Simulation summary

Task: estimate the TASK result for an O vacancy in the interfacial region of orthorhombic HfO2(100) on amorphous SiO2 (5.7 Å into the orthorhombic HfO2 from interface 2, at a site bonded to 3 Hf) (remark: one site in one model; a metastable level in HSE06; the same calculation in HSE06 missed its lab check).
Answer: E_t − E_V (0/-1, o-HfO2) 4.95 eV and E_t − E_V (-1/-2, o-HfO2) 4.83 eV